## Mn<sub>3</sub>Co<sub>5</sub>Ni<sub>2</sub> (110) in P4/mmm, slab thickness = 5.2 Å
DFT-PBEsol results
remark: not the ground state
net magnetic moment: 2.09 μB per atom

## Rb<sub>2</sub>NiCl<sub>5</sub> (100) in I4mm, slab thickness = 10.5 Å
r²SCAN+rVV10 results
net magnetic moment: 0.12 μB per atom

## La<sub>3</sub>MnFeSb<sub>3</sub>O<sub>14</sub> in R-3m
DFT-HSE06 results
net magnetic moment: 0.41 μB per atom

## FeZn (110) in P4/mmm, slab thickness = 5.4 Å
DFT-PBEsol results
net magnetic moment: 1.12 μB per atom

## Sr2IrCuO6 in I4/m, (100) surface, 5.3 Å film
PBEsol+SOC results
remark: not the ground state
net magnetic moment: 0.00 μB per atom

## ZrTi<sub>3</sub>Cu<sub>2</sub>Au<sub>6</sub> in I4mm
DFT-PBEsol results
net magnetic moment: 0.10 μB per atom

## MnRuNiAl (110) in F-43m, slab thickness = 4.1 Å
DFT-PBEsol results
net magnetic moment: 0.85 μB per atom

## FePdNi<sub>4</sub> (110) in C2/m, slab thickness = 9.6 Å
DFT-HSE06 results
remark: doubtful: the cells may be in different spin or electronic states, so their differences needn't come from the stated change
net magnetic moment: 1.17 μB per atom

## CrNi<sub>5</sub> (101) in P4/mmm, slab thickness = 9.5 Å
DFT (LDA) results
remark: doubtful
net magnetic moment: 0.38 μB per atom

## FeNbGe2 in P4/nmm, (100) surface, 7.2 Å film
DFT-HSE06 results
net magnetic moment: 0.65 μB per atom

## Fe<sub>3</sub>GeTe<sub>2</sub> in P6<sub>3</sub>/mmc, sheet, 1 monolayer
HSE06+D3(BJ) results
net magnetic moment: 1.34 μB per atom

## Ba<sub>2</sub>CuGe<sub>2</sub>O<sub>7</sub> (100) in P-42<sub>1</sub>m, slab thickness = 12.7 Å
DFT-HSE06 results
remark: doubtful: two programs disagree under PBEsol
net magnetic moment: 0.08 μB per atom

## GdNbO4 in P2/c
HSE03 results
net magnetic moment: 1.17 μB per atom

## NiAl5, (110) film, about 8 Å thick, with Ti for the outermost Al
DFT-r2SCAN results
net magnetic moment: 0.28 μB per atom

## Mg<sub>2</sub>Co<sub>3</sub>Ga, (10-10) film, roughly 8 angstroms thick, using the ordered phase's crystallographic axes, outermost cobalt atoms replaced by ruthenium
DFT-PBEsol results
net magnetic moment: 0.54 μB per atom

## Hf<sub>2</sub>MnRh (110) in P4/mmm, slab thickness = 6.7 Å
DFT-r2SCAN results
net magnetic moment: 0.63 μB per atom

## Sr<sub>2</sub>Mn<sub>2</sub>SnO<sub>8</sub> (110) in C2/m, slab thickness = 5.2 Å
HISS results
net magnetic moment: 0.46 μB per atom

## Fe2P2O7 in C2/m, (010) surface, 4.0 Å film
r²SCAN+rVV10 results
net magnetic moment: 0.73 μB per atom

## Co<sub>3</sub>Ag (11-20) in P-6m2, slab thickness = 7.7 Å
DFT-PBEsol results
net magnetic moment: 1.25 μB per atom

## MoGe2O6 in C2/c, (001) surface, 5.3 Å film
DFT-PBEsol results
net magnetic moment: 0.00 μB per atom

## NpO<sub>2</sub> (110) in Fm-3m, slab thickness = 9.4 Å
PBEsol+U results
net magnetic moment: 1.00 μB per atom

## Rb2TiF5 in Immm, (010) surface, 15.8 Å film
DFT-PBEsol results
net magnetic moment: 0.12 μB per atom

## VNi<sub>5</sub>As in P4/mmm
DFT-PBEsol results
net magnetic moment: 0.12 μB per atom

## Ba<sub>3</sub>Ni<sub>2</sub>O<sub>6</sub> in I4/mmm
DFT-PBEsol results
net magnetic moment: 0.16 μB per atom

## InGaCrAlO<sub>6</sub> in R3
DD-RSH-CAM results
net magnetic moment: 0.30 μB per atom

## ScMnFeCoC in Pmmm
DFT-PBEsol results
net magnetic moment: 0.51 μB per atom

## CoCu<sub>3</sub> in P-6m2
DFT-r2SCAN results
net magnetic moment: 0.45 μB per atom

## WFe2Al in P4/mmm, (110) surface, 4.0 Å film
HSEsol results
net magnetic moment: 1.20 μB per atom

## NbNi8 in I4/mmm, (100) surface, 15.0 Å film
BEEF-vdW results
net magnetic moment: 0.21 μB per atom

## Sr2NiO3Cl, (100) film, about 8 Å thick, with Mn for the outermost Ni
DFT-HSE06 results
net magnetic moment: 0.36 μB per atom

## YAuSi, (001) film, about 12 Å thick (on the ordered crystal's own axes), with Gd for the outermost Y
DFT-r2SCAN results
net magnetic moment: 0.85 μB per atom

## Rh<sub>4</sub>CoAl<sub>5</sub> (110) in P4/mmm, slab thickness = 8.3 Å
HISS results
net magnetic moment: 0.10 μB per atom